RbNa2CrO4 [I-42m] by r²SCAN+U => electron DOS effective mass 4.1 mₑ, effective conduction band density of states (300 K) 2.1e+20 per cm³, CB1–CB2 separation within the CBM spin channel 0.83 eV, hole effective mass 8.1 mₑ, density-of-states mass md* for holes 8.6 mₑ, valence-band effective DOS at room temperature 6.4e+20 per cm³
Y2RhGa3 [P63/mmc] by r²SCAN => reflection dip wavelength λ_dip 420 nm, R_min at the reflectivity dip 46 %
Sc2Cu4Be3 [Fmmm] by r²SCAN => Re(ε) at 633 nm -6.4, imaginary permittivity ε″ at 633 nm 12
SrCaCu [C2/m] by r²SCAN => EFG Vzz (Sr) 2.00 ×10²¹ V/m², EFG asymmetry parameter η at the Sr site 0.34, Sr NQCC (absolute value) 14.7 MHz, highest nuclear quadrupole resonance frequency of strontium 2.43 MHz, EFG Vzz (Ca) 0.66 ×10²¹ V/m², EFG asymmetry parameter η at the Ca site 0.33
C16H16N2OS [P-1] by r²SCAN+rVV10 => EFG Vzz (O) -15.1 ×10²¹ V/m², EFG asymmetry parameter η at the O site 0.16, O NQCC (absolute value) 9.32 MHz, highest nuclear quadrupole resonance frequency of oxygen 2.78 MHz, EFG Vzz (S) 20.5 ×10²¹ V/m², EFG asymmetry parameter η at the S site 0.77
La2ScRh4Ge3 [P-4m2] by r²SCAN => V/N 19.1 Å3/atom
MgMo2O4 [Fd-3m] by r²SCAN+U => rigidity modulus 42.9 GPa, E 118 GPa, Poisson ratio 0.38, ρ 5.49 g/cc, modulus of hydrostatic compression 158 GPa, universal anisotropy index A^U 0.00
FeAs4 [C2221] by r²SCAN with spin–orbit coupling => spin splitting of the valence band 16 meV, conduction band spin-splitting energy 30 meV
CaRh2Sn2 [I4/mmm] by r²SCAN => bare Drude plasma energy 4.09 eV, minimum principal-axis bare plasma energy ħω_p,min 3.60 eV, lowest plasmon energy 12.16 eV, plasmonic figure of merit −ε′/ε″ at 633 nm 0.05, percentage of solar radiation absorbed by an opaque slab 46 %, visible transmittance T_vis at a film thickness of 10 nm 34 %
La2AgZn4In3 [P-4m2] by r²SCAN => EFG Vzz (La) 5.50 ×10²¹ V/m², EFG asymmetry parameter η at the La site 0.47, La NQCC (absolute value) 27.4 MHz, highest nuclear quadrupole resonance frequency of lanthanum 5.74 MHz, EFG Vzz (Ag) -1.46 ×10²¹ V/m², EFG asymmetry parameter η at the Ag site 0.00
Fr2PtH4 [I4/mmm] by r²SCAN+rVV10 shifted to the HSE06 gap => photon energy at which the direct absorption coefficient reaches 1 μm⁻¹ 3.47 eV, calculated E_onset − Eg 0.27 eV, photon energy at which the direct absorption coefficient reaches 10 μm⁻¹ 4.02 eV, direct optical absorption coefficient α at λ = 589 nm 0.00 per μm, ideal PCE at 0.5 μm absorber thickness (direct transitions only) 1.2 %
Ti2FeAl [P4/mmm] by r²SCAN => EFG Vzz (Al) -0.70 ×10²¹ V/m², EFG asymmetry parameter η at the Al site 0.00, Al NQCC (absolute value) 2.48 MHz, highest nuclear quadrupole resonance frequency of aluminum 0.743 MHz
Fe3Ni [I4/mmm] by r²SCAN => small-sphere absorption in water over the 400–700 nm range 15 μm²/μm³, small-sphere absorption in water over the 700–1350 nm range 5.3 μm²/μm³
Ni2BiTe [Pbcm] by r²SCAN => Re(ε) at 633 nm -9.8, imaginary permittivity ε″ at 633 nm 14
NaCdAlCl6 [P312] by r²SCAN+rVV10 => calculated Eg 4.88 eV
Y9Al3O2 [P-3m1] by r²SCAN (remark: metallic, and in good metals electrons carry most of the heat) => bulk-to-shear modulus ratio 1.70, longitudinal acoustic velocity 5.27 km/s, S-wave velocity VS 3.03 km/s, Debye-averaged speed of sound 3.36 km/s, θD 351 K, κL,min 0.77 W/m-K
Sr2Pd3CuGe4 [P-4m2] by r²SCAN => reflection dip wavelength λ_dip 490 nm, R_min at the reflectivity dip 34 %
Y6AgAu5 [Cmmm] by r²SCAN => interband part of Im ε(ω) at a photon energy of 3 eV 6.4, interband part of Im ε(ω) at a photon energy of 5 eV 6.8
VMo3Ga2C2 [P3m1] by r²SCAN => average V Bader charge 1.24 e, average Mo Bader charge 0.83 e, average Ga Bader charge -0.32 e, average C Bader charge -1.54 e
Rb4YbI6 [R-3c] by r²SCAN+rVV10 => V/N 44.6 Å3/atom
LiTl2Np3O12 [R-3m] by r²SCAN => average Li Bader charge 0.91 e, average Tl Bader charge 0.88 e, average Np Bader charge 2.97 e, average O Bader charge -0.97 e
Hf6CoGe2 [P-62m] by r²SCAN => density of states at the Fermi energy including spin-orbit interaction 0.86 per eV per atom
Pd5BiTe [P4/mmm] by r²SCAN => average Pd Bader charge -0.18 e, average Bi Bader charge 0.58 e, average Te Bader charge 0.30 e
NbGe2 [Fddd] by r²SCAN => mean Bader basin volume V_Bader of Nb 14.8 Å^3, mean Bader basin volume V_Bader of Ge 17.1 Å^3